[r2SCAN+rVV10] antipolar o-Hf0.5Zr0.5O2 (Pbca) with 12.5% Gd cation substitution compensated by 3.12% vacancies on the O sublattice, lattice-matched to the polar phase's (001) plane under +2% biaxial strain, own minimum-energy orientation, cation disorder from a single Hf14Zr14Gd4O62 SQS: effective coordination number of O = 3.3, mean bond length of O = 2.156 Å
[r2SCAN+rVV10] rock salt Zn0.67Mg0.33O with Hf on 4.17% of the cation sites and compensating vacancies on 4.17% of the cation sites, stress-free, one quasi-random Zn28Mg16Hf2O48 cell: effective coordination number of O = 5.6, mean bond length of O = 2.110 Å